With rev-vdW-DF2, we obtain for HI* → H* + I* on PF₃-precovered Ir(111) (2.9 PF₃/nm²) (slab area 1.03 × 10⁻¹⁴ cm² per cell) (remark: the saddle is mainly another motion than the bond's breaking) a TS I···H distance (bond cleavage) of 1.68 angstrom, a transition-state imaginary-mode wavenumber with immobile slab atoms, sign dropped of 285 1/cm, a net Bader charge on the adsorbate in the activated complex of 0.26 e and a ΔZPE‡ (forward) of -0.03 eV.
With HSE06 on r2SCAN geometries, we obtain for an H atom (neighbours Ga at 1.65 Å (which has 4 O), In at 2.20 Å (5 O); nearest O at 2.55 and 2.75 Å) at an O vacancy holding one H (charge -1; as H on metal; the missing O was bonded to 1 In and 2 Ga; nearest metals Ga at 1.8 Å, Ga at 2.0 Å, In at 2.4 Å, Ga at 2.8 Å and In at 3.1 Å) in amorphous In-Ga oxide (In:Ga = 2:1) (remark: such values missed their lab check, which had only other elements; a learned potential made the glass; it may ionize in a larger cell; metals trap two of the electrons, and in HSE06 such forms are almost never as stable as charge +1) a NQCC C_Q for ²H of 0.068 MHz and an EFG tensor asymmetry of 0.12.
Calculations on a Hf atom (bonded to 6 O at 1.94 to 2.22 Å; 2.4 Å from the defect's centre; 0.7 Å into the amorphous HfO2 from the interface) at an O vacancy (charge +2; 1.3 Å into the amorphous In2O3 from the interface) in a stack of amorphous HfO2 on amorphous In2O3 with HSE06 ΔSCF (remark: atoms' shifts narrowly missed their lab check; one small model of the interface; includes a wider rearrangement of the stack; the frozen core made Hf's shifts 21% too large in test molecules) yield a ΔBE (Hf 4f, same atom, with defect minus without) of 0.09 eV.
With rev-vdW-DF2//r2SCAN+rVV10, we obtain for the etch step *TiCl + HCl(g) → *TiCl-Cl + H (on 1 O) (HCl splitting its H-Cl bond; once the site has reacted with 1 HCl) on bare (001) face of tetragonal-phase SrTiO₃, terminated by a TiO₂ plane (periodic surface cell, 1.21 nm² in area) (remark: not checked against measurements; a higher saddle may lie on the way; the saddle covers only a later part of the step; the saddle may be that of another motion) a forward activation barrier starting from the adsorbed reactant of 0.41 eV and an energy of the TS referenced to the separated reactants of -0.39 eV.
With DD-r2SCAN, we obtain for Co on La's site in hexagonal La2O3 (P-3m1) (net spin 6 μB at charge +2 and 5 μB at charge +1) (remark: the same atoms are lower as another defect; the spin is unsure; such values missed their lab check) a vertical emission energy for radiative capture of an electron by the defect in charge state +2 of 3.67 eV and a vertical optical ionization energy, electron to the conduction band, initial charge state +1 of 5.95 eV.
Calculations on an O atom (bonded to 1 In and 2 Ga; 3.12 Å from the defect) (the higher in coupling of 2 such) at interstitial H (charge -1; as a hydroxyl; nearest metals Ga at 2.4 Å, In at 2.6 Å, Ga at 2.7 Å, Ga at 2.9 Å and Ga at 2.9 Å) in amorphous oxide of In and Ga in the atomic ratio 1:5 with HSE06 on r2SCAN geometries (remark: such values missed their lab check; a learned potential made the glass; metals trap two of the electrons, and in HSE06 such forms are almost never as stable as charge +1) yield a ¹⁷O quadrupolar coupling constant C_Q of 6.00 MHz.
Calculations on an O atom (bonded to 3 Ga; 3.48 Å from the defect) at an O vacancy holding two H (charge +2; as one H on metal and a hydroxyl; the missing O was bonded to 2 Ga and 1 Zn; nearest metals Ga at 1.9 Å, Ga at 2.2 Å, Zn at 2.6 Å, Ga at 3.0 Å and Ga at 3.6 Å) in amorphous phase of In-Ga-Zn-O with 1:4:1 cation stoichiometry with DFT (r2SCAN) (remark: such values missed their lab check; a learned potential made the glass) yield a ¹⁷O quadrupolar coupling constant C_Q of 5.41 MHz and an EFG tensor asymmetry of 0.43.
With optB88-vdW//rev-vdW-DF2, we obtain for the overall reaction CoH(PF₃)₄ (g) + 2 O₂ (g) → Co (s) + 4 POF₃ (g) + 1/2 H₂ (g) (remark: this method missed its lab check, putting depositions too far uphill) a ΔE_elec of reaction of -9.01 eV, a Gibbs reaction energy at 200 °C, all gases at 1 bar each of -9.88 eV, a Gibbs reaction energy at 300 °C, all gases at 1 bar each of -10.05 eV and a Gibbs reaction energy at 400 °C, all gases at 1 bar each of -10.21 eV.
Calculations on a Zn atom (bonded to 4 O; 3.59 Å from the defect) (the higher in shift of 2 such) at an O vacancy (charge +2; the missing O was bonded to 1 In and 3 Zn; nearest metals Zn at 2.4 Å, Zn at 2.5 Å, Zn at 2.7 Å, Zn at 3.1 Å and In at 3.1 Å) in amorphous In-Zn oxide (In:Zn = 1:5) with DFT (r2SCAN) (remark: not checked against measurements; a learned potential made the glass; includes a lasting rearrangement of the glass; without the cell's charged background, about 0.2 eV higher per unit of positive charge; with the core hole its sign may differ) yield an initial-state ΔBE(Zn 1s) vs. the Zn mean in the defect-free film of 0.42 eV and an initial-state ΔBE(Zn 1s) vs. the same atom without the defect of 0.23 eV.
Calculations on Beᵢ migration in W (Pm-3n, No. 223) with RPBE on r2SCAN geometries (remark: not checked against measurements; activation energies built on it missed their lab check) yield a barrier to long-range 3D migration of 0.31 eV.
Calculations on Ca on the La site (Ca_La) in rhombohedral LaAlO₃ (R-3c, No. 167) (lowest-energy structure taken separately for each charge) with HSEsol (remark: rough, as the host's stress is far from linear; not checked against measurements) yield a lowest of the three principal elastic dipole components, charge -1, Fermi level pinned to the VBM (positive = lattice dilation) of -2.6 eV, an intermediate principal value of the elastic dipole tensor (positive = expansive) for charge state -1, Fermi level at the VBM of -2.6 eV and a highest principal component of the elastic dipole tensor, P_max (charge state -1, Fermi level at the valence band maximum, positive for expansion of the host) of -2.0 eV.
Calculations on the etch step *Al + *OH + HF(g) → *Al-F + H2O(g) (HF turning OH into H2O) on amorphous Al₂O₃ with an OH coverage of 7.2 nm⁻² (periodic surface cell, 1.11 nm² in area) with r2SCAN+rVV10 (remark: not checked against measurements; one patch of a glass that a learned potential made; other bonds change too; the surface is metastable, as it has a lower form) yield an initial-state adsorption energy E_ads (negative values indicate binding) of -0.99 eV, a ΔE_r from isolated reactants to desorbed products of -0.03 eV and a reaction energy to the adsorbed products, referenced to the separated reactants, excluding desorption of -0.86 eV.
With r2SCAN ΔSCF, we obtain for a complex of Sn on the Hf site and a Cu interstitial defect (Sn_Hf–Cuᵢ) in m-HfO₂ (charge +3, atom: Sn with 7 O at 2.03 to 2.39 Å, part of the defect) (remark: such values missed their lab check, which had only other elements) a Sn 3d BE shift referenced to the tin-on-hafnium defect with charge 0 of 0.71 eV, a Sn 3d BE shift due to initial-state effects, relative to the Sn-on-Hf defect at q = 0 of 0.74 eV and a final-state contribution to the Sn 3d core-level shift relative to Sn on the Hf site in charge state 0 of -0.03 eV.
With HSE06 on r2SCAN geometries, we obtain for an O atom (bonded to 1 Ga and 3 Zn; 2.74 Å from the defect) at an O vacancy (charge 0; the missing O was bonded to 1 Ga and 3 Zn; nearest metals Ga at 1.4 Å, Zn at 1.7 Å, Zn at 1.8 Å, Zn at 2.5 Å and Zn at 3.5 Å) in amorphous phase of In-Ga-Zn-O with 1:3:6 cation stoichiometry (remark: such values missed their lab check; a learned potential made the glass) a ¹⁷O quadrupolar coupling constant C_Q of -3.03 MHz.
With hybrid DFT (HSE06), we obtain for a complex of a substitutional Pt dopant and a F interstitial defect (Pt_Si–Fᵢ) in diamond cubic Si (spin magnetic moments of 1 and 0 μB in charge states 0 and -1, respectively, metastable in charge state 0) (remark: such values missed their lab check) a structural relaxation energy of the q = 0 state from the atomic positions of the q = -1 state of 0.13 eV, an electron–phonon coupling strength (Huang–Rhys factor) in charge state 0, from the geometry of charge state -1 of 7.9, an effective vibrational energy ħΩ of the charge 0 state along the 0/-1 configuration coordinate of 16 meV, a structural relaxation energy of the q = -1 state from the atomic positions of the q = 0 state of 0.15 eV, an electron–phonon coupling strength (Huang–Rhys factor) in charge state -1, from the geometry of charge state 0 of 8.6 and an effective vibrational energy ħΩ of the charge -1 state along the 0/-1 configuration coordinate of 17 meV.
With r2SCAN ΔSCF on r2SCAN+rVV10 geometries, we obtain for a surface Ru atom (bonded to 3 H and 9 Ru, and to Si of the adsorbate; 0.1 Å above the adsorbate-free surface's top heavy atom) beside intact adsorbed SiH3(NMe2) on H_fcc/Ru(0001) at θ_H = 1 (at a coverage of 0.99/nm²) (remark: its lab check passed, but had no case like this) an E_B(Ru 3d5/2) (E_F = 0, calibrated to one experimental line) of 279.77 eV, a ruthenium 3d5/2 core-electron binding energy shift (ΔCEBE) from the same level in the substrate of -0.22 eV, a Ru 3d5/2 BE shift from the substrate line (initial-state part only) of -0.13 eV and a final-state term of ΔE_B(Ru 3d5/2) relative to the substrate peak of -0.09 eV.
With DFT (r2SCAN), we obtain for an O atom (bonded to 1 In, 1 Ga and 2 Zn; 3.22 Å from the defect) at interstitial H (charge +1; as a hydroxyl; nearest metals Zn at 2.4 Å, Zn at 2.5 Å, Zn at 2.5 Å, In at 2.6 Å and In at 3.0 Å) in amorphous phase of In-Ga-Zn-O with 2:1:2 cation stoichiometry (remark: not checked against measurements; a learned potential made the glass; includes a lasting rearrangement of the glass; without the cell's charged background, about 0.2 eV higher per unit of positive charge; with the core hole its sign may differ) an initial-state ΔBE(O 1s) vs. the O mean in the defect-free film of 0.65 eV and an initial-state ΔBE(O 1s) vs. the same atom without the defect of 0.16 eV.
Calculations on vacancy-mediated migration of Cd in IrAl (Pm-3m, No. 221) (Al-site substitutional–vacancy pair, vacancy also on the Al site) with RPBE on r2SCAN geometries (remark: not checked against measurements) yield an E_b(solute–vacancy), with E_b > 0 for attraction of -0.10 eV.
Calculations on an O vacancy with added NH near the interface of amorphous SiO2 on amorphous InGaZnO4 (2.2 Å into the amorphous InGaZnO4 from interface 1) with hybrid DFT (HSE06) (remark: one site in one model; a metastable level; the glass itself may hold the carrier; the passivant doesn't stay bonded at the defect; the defect moves or rebonds away from this site; includes a wider rearrangement of the stack; an unsure charge correction; this method missed its lab check) yield a (+5/+4) charge transition level above the a-InGaZnO₄ VBM of 1.74 eV and a (+4/+3) charge transition level above the a-InGaZnO₄ VBM of 2.05 eV.
Calculations on the product complex of the gas-phase protolysis Rh(hfac)(CO)2 + CH3CH(CH3)OH → Rh(CH3CH(CH3)O)(CO)2 + Hhfac (singlet; Hhfac: hexafluoroacetylacetone (enol), hfac: hexafluoroacetylacetonate) with ωB97X-D3(BJ) yield a r(Rh–O) of the scissile bond of 3.64 angstrom, a MBO of the Rh–O bond that breaks in the reaction of 0.00, a r(H–O) of the scissile bond of 3.58 angstrom, a MBO of the H–O bond that breaks in the reaction of 0.00, a Rh-O internuclear distance for the bond formed in going from reactants to products of 1.98 angstrom and a Rh–O Mayer BO (bond made in the reaction) of 0.51.
With ωB97M-V/SMD//B3LYP-D4 with no outer waters, we obtain for the reaction [SiO₂(OH)₂]²⁻ + C₉H₇NO ⇌ [SiO₂(C₉H₆NO)(OH)]²⁻ + H₂O in aqueous solution (ligand, in any protonation state: 8-hydroxyquinolinate) (remark: not checked against measurements, and ωB97M-V/SMD's mean absolute error on binding constants is 9.3 log units) a log K at 25 °C of -2.5 and a standard-state reaction Gibbs free energy (25 °C) of 14.0 kJ/mol.
Calculations on the etch step *Al + *NH + HF(g) + H2O(g) → *Al-F + *NH-H + H2O(g) (HF splitting its H-F bond over Al and NH, with H2O as the proton's relay) on AlN(10-10), with one F on each top Al and one H on each top N (0.93 nm² cell) with r2SCAN+rVV10 (remark: the product has a lower form) yield a highest occupied eigenvalue of the reacted slab, referenced to the vacuum level, with no gas-phase products present of -8.78 eV, a lowest unoccupied energy level of the slab relative to vacuum after the reaction step and removal of any gaseous product of -3.52 eV and a change in outward dipole moment per cell after the reaction step and removal of any gaseous product, relative to the surface before the step of -0.12 e Å.
Calculations on interfacial Zn at coincident Ru(0001)/TaN(0001) (WC type, Ta-terminated) (one impurity atom per 1.01 nm², near-coincidence match of 16:13 surface cells, in-plane rotation 13.9°, misfit accommodated by straining TaN 2.2% and 2.2%) with DFT (r2SCAN) (remark: this method missed its lab check; an idealized interface, with no sites tried inside the TaN; the host has moments that may be an artifact; the conductor would break within itself first) yield a Rice-Wang change in work of separation per solute atom, solute on the TaN fracture surface (negative if embrittling) of -0.69 eV and a shift in the work of separation per unit interface area due to segregation, for cleavage leaving the solute on TaN of -0.11 J m⁻².
Calculations on Al-site Ru in the Σ5 (210)/[001] symmetric tilt GB of RuAl with the CsCl structure (solute coverage 2.51 atoms/nm²) with DFT (r2SCAN) (remark: the functionals differ on the solute's moment) yield a Ru dopant magnetic moment of 0.30 Bohr magnetons.